Calculations on an Er-on-Si substitution in zinc-blende silicon carbide (charge 0, 1 unpaired e⁻, defect conc. 1E20/cm³, temp. 300 K, BTE-RTA) with r2SCAN + T-matrix and Boltzmann transport (remark: this method missed its lab check; leaves out scattering by the defect's spin or reorientation; may not be converged in the phonon mesh) yield a phonon frequency (below which 50% of the heat is carried) of 6.2 THz and a phonon mean free path (below which 50% of the heat is carried) of 85 nm.

With HSE06 on r2SCAN geometries, we obtain for an In atom (bonded to 5 O; to 6 O without the defect; 2.79 Å from the defect) at an O vacancy holding one H (charge -1; as H on metal; the missing O was bonded to 3 In and 2 Zn; nearest metals In at 1.8 Å, Zn at 2.1 Å, In at 2.3 Å, In at 2.8 Å and Zn at 2.9 Å) in amorphous oxide of In and Zn in the atomic ratio 1:2 (remark: such values missed their lab check, which had only other elements; a learned potential made the glass; it may ionize in a larger cell; metals trap two of the electrons, and in HSE06 such forms are almost never as stable as charge +1; the sign means little, as η is near 1) a quadrupole coupling C_Q of ¹¹⁵In of -201 MHz.

With r2SCAN with semicore states, we obtain for an O atom (bonded to 3 Ga at 1.86 to 1.94 Å) in Ga2O3 in the amorphous phase (sample 7, generated by quenching, no defect introduced) (remark: such values missed their lab check; a learned potential made the glass) a quadrupole coupling C_Q of ¹⁷O of 5.14 MHz.

Calculations on a slab model of the antipolar orthorhombic Pbca HfO2 (201) surface (free-standing, 8 cation layers) (top and bottom surfaces each with 6 H2O added per 74 Å², Miller indices of the 10.0 × 5.2 × 5.0 Å cell) with PBEsol on r2SCAN+rVV10 geometries (remark: not checked against measurements; some molecules are loosely bound and turn easily; sensitive to the arrangement of H) yield a magnitude of the difference between its faces' vacuum levels of 0.00 eV.

With r2SCAN-D4/SMD//B3LYP-D4, we obtain for Ge-H cleavage, Ge(SiH3)3-H cluster for SiGe, F⁻ with NH4⁺, aqueous (adduct-free direct pathway, 1 M etchant as a preformed complex, 3 added explicit waters) (remark: this method missed its lab check; ωB97M-V's barriers for Ge and SiGe are far above those from measured etch rates) a Gibbs energy barrier at 25 °C (largest rise from the reactants or any minimum reached first) of 138.4 kJ/mol and a log10 of the Eyring rate per bond in s⁻¹ (25 °C, 1 mol/L of preassociated etchant) of -11.5.

Calculations on the band of the symmetric Mo-Si stretch of SiH bonded to three Mo (one mode per cell) at the reacting site before the step SiH3* → SiH2* + H* (earlier: SiH4 dissociates at its bond to H) on clean (110) surface of molybdenum (cell area 1.1 nm²) with rev-vdW-DF2 (remark: not checked against measurements) yield an infrared intensity (per cell, field normal to the surface) of 2.2 km/mol.

Calculations on WOF4* → WF4* + O* on Si-terminated tetragonal WSi2(112) with 14.5 preadsorbed Si atoms/nm² (surface cell area 1.24 nm²) with harmonic transition-state theory on r2SCAN+rVV10//rev-vdW-DF2 (remark: the same calculation in rev-vdW-DF2 missed its lab check on clean surfaces' barriers; an adsorbed state may be short-lived; the search may have missed a lower arrangement of the layer; only an estimate, as no saddle converged; may be too fast, as any rise to the separated fragments isn't counted) yield a log10 of the forward rate constant in s⁻¹ (200 °C) of 8.7, a log10 of the forward rate constant in s⁻¹ (300 °C) of 9.2 and a log10 of the forward rate constant in s⁻¹ (400 °C) of 9.6.

With DFT (r2SCAN), we obtain for the O-O pair (O_i–O_i) in zinc-blende Si0.5Ge0.5 (ordered alloy, q = 0, point group Cs) a bond length O-Si (the shortest at the defect, 64-site cell, one k-point) of 1.615 Å, a bond length O-Si (the 2nd shortest at the defect, 64-site cell, one k-point) of 1.617 Å and a net spin moment of 0 μB.

With DD-PBE0 on HSE06 geometries, we obtain for the Ge-Ge pair (Ge_Si–Ge_Si) in beta-silicon nitride (charge -1, spin 1/2, about C1 symmetry, nucleus: Ge with 4 N at 1.87 to 1.93 Å, part of the defect and with the most spin) (remark: this charge is never the stable one) a net spin on the atom (in its Voronoi cell) of 0.348 electrons.

With ωB97X-D3(BJ), we obtain for the product-side complex on the gas-phase ligand-exchange pathway from Al(C2H5)2Cl + Zn(C2H5)2 to Al(C2H5)3 + Zn(C2H5)Cl (in the singlet electronic state) a Al-Cl distance (bond that the reaction breaks) of 2.26 Å, a Al-Cl Mayer bond order (bond that the reaction breaks) of 0.69, a Zn-C distance (bond that the reaction breaks) of 2.14 Å, a Zn-C Mayer bond order (bond that the reaction breaks) of 0.61, a Al-C distance (bond that the reaction forms) of 2.14 Å and a Al-C Mayer bond order (bond that the reaction forms) of 0.47.

Calculations on an O atom (bonded to 2 In and 1 Ga at 1.82 to 2.10 Å) in amorphous oxide of In and Ga in the atomic ratio 1:1 (sample 8, generated by quenching, no defect introduced) with r2SCAN with semicore states (remark: such values missed their lab check; a learned potential made the glass) yield a quadrupole coupling C_Q of ¹⁷O of 4.65 MHz.

Calculations on the band of the symmetric C-H stretch of CH3 bonded to Al and Ir (one mode per cell) at the reacting site before the step Cl* + AlMe2* → AlMe2Cl (earlier: AlMe2Cl monomer dissociates at its bond to Cl) on bare Ir(111) (1.0 nm² cell) with rev-vdW-DF2 yield a mean length of the stretching bonds of 1.108 Å.

Calculations on the gas-phase ion-pair formation e⁻ + Zr(OMe)4(PH3) → Zr(OMe)4⁻ + PH3⁺ + e⁻ with PBE0-D3(BJ)//ωB97X-D3(BJ) (remark: not checked against measurements) yield a thermochemical threshold energy at 0 K of 10.32 eV.

With RPBE-D3(0) on r2SCAN+rVV10 geometries, we obtain for isolated O2 molecule on an unsupported h-BN monolayer containing a 13-atom pore (three rings around one B) with one H on each of the 9 rim atoms (physisorbed) a net spin moment of 2 μB.

Calculations on (CH3)2NNH2* → N(CH3)2* + NH2* on CO/Ru(0001) (CO precoverage = 9.8 nm⁻²) (surface cell area 1.02 nm²) with harmonic transition-state theory on rev-vdW-DF2 (remark: this method missed its lab check on clean surfaces' barriers; the layer rearranges into a higher form than its reference, and a lower one may exist; may be too fast, as any rise to the separated fragments isn't counted) yield a log10 of the forward rate constant in s⁻¹ (200 °C) of 2.8, a log10 of the forward rate constant in s⁻¹ (300 °C) of 4.6 and a log10 of the forward rate constant in s⁻¹ (400 °C) of 6.0.

Calculations on the reaction Y-O + NH3 → Y-NH2 + H-O of one molecule with one Y-O bond in Y2O3 glass (attack at the Y of one YO6 unit, on a typical 2.44 Å bond whose leaving O is shared by 4 Y at 100°, 106° and 142° to it) with rev-vdW-DF2 on r2SCAN+rVV10 geometries (remark: not checked against measurements; a learned potential made the glass; other bonds change too; the search is unsure in glasses with a metal; counted from a lower form of the glass) yield an energy of the molecule beside the bond before it reacts (relative to the free gas and the empty glass) of 0.14 eV.

Calculations on Ti replacing Ru at the coincidence interface of RuAl(110) with O-terminated α-quartz SiO2(0001) (substitutional at the Ru site under greatest compression, 1.26 nm² per solute, 10:6 supercell matching, rotation 0°, in-plane strain in SiO2 of 1.1% and -1%) with DFT (r2SCAN) (remark: not checked against measurements; an idealized interface, with no sites tried inside the SiO2; the partner has distorted; may not be fully relaxed; the host has moments that may be an artifact; the interface was relaxed in a higher electronic state) yield a segregation energy from a substitutional site in bulk RuAl (negative if bound) of -0.22 eV.

With PBEsol on r2SCAN+rVV10 geometries, we obtain for rutile TiO2 with 1 Ti replaced by C in a supercell of 16 formula units (stress-free, space group Cm, the ideal rutile cell's axes a ≤ b) (remark: not checked against measurements) a mean Born effective charge of Ti along a of 5.78 e, a mean Born effective charge of Ti along b of 5.94 e, a mean Born effective charge of Ti along c of 7.10 e, a mean Born effective charge of C along a of 3.44 e, a mean Born effective charge of C along b of 0.81 e and a mean Born effective charge of C along c of 3.95 e.

With optB88-vdW//rev-vdW-DF2, we obtain for the bond scission of adsorbed CH2CH(O)CCH that gives CHCCH(CH)O* and H* on rhodium (100) (remark: the same calculation in rev-vdW-DF2 missed its lab check) an activation barrier from the adsorbed reactant of 0.56 eV.

Calculations on the reaction Mo((CH3)3CN)2(N(CH3)2)2* → Mo(CH3C(CH2)(CH3)N)((CH3)3CN)(N(CH3)2)2* + H* on Si-terminated tetragonal MoSi2(112) precovered with 4.8 H per nm² (surface cell area 1.65 nm²) with harmonic transition-state theory on RPBE//rev-vdW-DF2 (remark: may be too fast, as any rise to the separated fragments isn't counted) yield a log10 of the reaction probability per collision from the gas (300 °C, if the layer doesn't block it) of -30.9.

Calculations on the band of the antisymmetric C-H stretch of CH3 bonded to O (2 modes per cell) at the reacting site after the step O-H* + SiMe3(OMe) → O-SiMe2(OMe)* + CH4 on α-cristobalite SiO2(101) with 4.9 single silanols per nm² (1.6 nm² cell) with r2SCAN+rVV10 (remark: not checked against measurements; the product may have lower forms) yield an infrared intensity (per cell, field normal to the surface) of 6.2 km/mol.

Calculations on a C atom (in C5H5Mg; bonded to H, 2 C and Mg; one of 5 alike) of the adsorbed product of the step MgCp2 → Mg(C5H5)* + C5H5* on clean Ge(100)-p(2×2) with buckled dimers (adsorption density 0.78 nm⁻²) with HSE06 ΔSCF on r2SCAN+rVV10 geometries (remark: not checked against measurements; the product may have lower forms) yield a core-level C 1s binding-energy shift (relative to C bonded to H, 2 C and Mg in gaseous MgCp2) of -1.02 eV.

Calculations on W_5 on single-layer MoTe2 with r2SCAN+rVV10 (remark: this method missed its lab check; reactions weren't searched for, so a lower one may exist) yield an energy of a form that breaks surface bonds, relative to the lowest intact form of -10.98 eV.

With transition-state theory with Eckart tunneling on PW6B95-D3(BJ)//ωB97X-D3(BJ) (ωB97X-V for some structures), we obtain for the gas-phase oxygen transfer MoCp(CO)(NO) + N2O → MoOCp(CO)(NO) + N2 (remark: the same calculation in ωB97M-V missed its lab check on rates; overstated, as the saddle lies below the reactants; a far lower saddle may exist) a log10 of the rate constant in cm³ molecule⁻¹ s⁻¹ (100 °C, high-pressure limit) of -15.3, a log10 of the rate constant in cm³ molecule⁻¹ s⁻¹ (200 °C, high-pressure limit) of -15.0, a log10 of the rate constant in cm³ molecule⁻¹ s⁻¹ (300 °C, high-pressure limit) of -14.8 and a log10 of the rate constant in cm³ molecule⁻¹ s⁻¹ (400 °C, high-pressure limit) of -14.7.

With DFT (r2SCAN), we obtain for Ge on La's site next to N on O's site in hexagonal La2O3 (space group P-3m1) (charge 0, at a 4-fold site of O, C1 but nearly Cs symmetry, local vibrational mode: the highest of 2 found about its light atoms, mainly a stretch of Ge-N) (remark: its lab check passed, but had no case like this) a harmonic wavenumber of 767 cm-1 and a harmonic wavenumber (¹⁵N in place of ¹⁴N at the defect's N) of 745 cm-1.

With DFT (r2SCAN), we obtain for a Ga atom (neighbours O at 1.77, 1.85, 1.89 and 1.94 Å; nearest metal Ga at 2.79 Å; 2.57 Å from the defect) at an O vacancy (charge +2; the missing O was bonded to 3 Ga; nearest metals Ga at 1.6 Å, Ga at 2.2 Å, Ga at 2.6 Å, Ga at 3.3 Å and Ga at 3.4 Å) in amorphous oxide of Ga and Zn in the atomic ratio 5:1 (remark: not checked against measurements; a learned potential made the glass; includes a lasting rearrangement of the glass; without the cell's charged background, about 0.2 eV higher per unit of positive charge; with the core hole its sign may differ) an initial-state Ga 1s binding-energy shift (relative to its element's mean in the defect-free film) of 0.33 eV and an initial-state Ga 1s binding-energy shift (relative to the same atom without the defect) of -0.33 eV.

Calculations on polar orthorhombic (Pca21) ZrO2 with Nd on 6.25% of the cation sites and compensating vacancies on 1.56% of the O sites ((001) film at +2% biaxial strain, one quasi-random Zr30Nd2O63 cell, uniform polarization reversal through the tetragonal structure) with r2SCAN+rVV10 (remark: the band's highest image may be no saddle; the tetragonal structure is distorted; 4f levels left out) yield a volume per cation site (at the transition state) of 35.59 Å³ and a calculated band gap (at the transition state) of 3.8 eV.

Calculations on antipolar orthorhombic HfO2 (space group Pbca) in which aluminum substitutes for 3.12% of the cations and hydrogen for 1.56% of the anions (zero external stress, random alloy modelled by one Hf31AlO63H SQS) with DFT (PBEsol) (remark: not checked against measurements) yield an energy relative to the polar Pca21 phase of -9.8 meV per formula unit.

With r2SCAN+rVV10//rev-vdW-DF2, we obtain for the reaction Ni(EtCp)2* → Ni(EtCp)* + (EtCp)* on Al/Ni-terminated NiAl(110) precovered with 2.4 (EtCp) per nm² (surface cell area 1.64 nm²) (remark: the same calculation in rev-vdW-DF2 missed its lab check on clean surfaces' barriers; the layer rearranges into a higher form than its reference, and a lower one may exist; the search may have missed a lower arrangement of the layer; DFT didn't follow the whole path; the saddle is mainly another motion than the bond's breaking) an activation barrier from the adsorbed reactant of 2.64 eV and an energy of the transition state relative to the gas-phase reactant of 1.68 eV.

With LAK on r2SCAN geometries, we obtain for an In atom (bonded to 5 O; 3.66 Å from the defect) at an O vacancy (charge +2; the missing O was bonded to 1 Ga and 2 Zn; nearest metals Zn at 2.1 Å, Ga at 2.1 Å, Zn at 2.9 Å, In at 2.9 Å and Ga at 3.1 Å) in amorphous InGaZnO4 generated with a cooling rate of 3 K/ps (remark: such values missed their lab check, which had only other elements; a learned potential made the glass; includes a lasting rearrangement of the glass) a quadrupole coupling C_Q of ¹¹⁵In of 260 MHz.

Calculations on the (10-10) surface of zirconium(IV) sulfide (space group P-3m1) (1T polytype, slab thickness 15.9 Å, stepped cleavage in a 3.68 Å × 11.71 Å cell, for the S lying 2.24 Å beneath the outermost atom) with r2SCAN+rVV10 yield a Bader charge of -1.07 e and a shortest S-Zr distance of 2.593 Å.

Calculations on N(CH3)2* → CH3NCH2* + H* on Si-precovered Co/Si-terminated CoSi(100) (12.8 Si/nm²) (surface cell area 1.17 nm²) with harmonic transition-state theory on optB88-vdW//rev-vdW-DF2 (remark: the same calculation in rev-vdW-DF2 missed its lab check on clean surfaces' barriers; the surface itself rearranges; the barrier may be too high, as the path starts above the reactants' lowest state) yield a log10 of the backward rate constant in s⁻¹ (300 °C, per site at unit coverages) of 1.1.